GGA-PBEsol gives Si$_3$CGe$_2$ (space group P3m1) (+2.25% biaxial strain in the (0001) plane, indexed on the ordered cell) a DOS within ~0.4 eV of E$_F$ of 0.131 states/eV per atom.
GGA-PBEsol predicts that AgRbF$_3$ (space group I4/mcm) has a DOS within ~0.4 eV of E$_F$ of 0.255 states/eV per atom.
GGA-PBE predicts that Si$_3$C$_2$Ge (space group Pmm2) has a DOS within ~0.4 eV of E$_F$ of 0.133 states/eV per atom.
GGA-PBE predicts that a 2D slab of Sn$_3$ZrHf$_2$Se$_{12}$ has a DOS within ~0.4 eV of E$_F$ of 0.220 states/eV per atom and a mixing energy relative to isostructural HfSnSe$_4$ and ZrSnSe$_4$ sheets of 0.026 meV/atom.
rSCAN predicts that Sb substituting for Ge (site 4 of 6) in SnSiGe2 (space group Pm) (8.33% Sb) (remark: doubtful) has a DOS within ~0.4 eV of E$_F$ of 0.153 states/eV per atom.
PBE+D3 predicts that a bismuth-for-tin substitution (site 2 of 6) in Sn$_2$CuAu (space group P3m1) (16.7% Bi doping) (remark: doubtful) has a DOS within ~0.4 eV of E$_F$ of 0.374 states/eV per atom.
GGA-PBE predicts that a 2D slab of WNbS$_3$Se has a DOS within ~0.4 eV of E$_F$ of 0.434 states/eV per atom.
GGA-PBEsol predicts that a boron-for-carbon substitution in NbZrCN (space group R3m) (14.3% B doping) has a DOS within ~0.4 eV of E$_F$ of 0.320 states/eV per atom.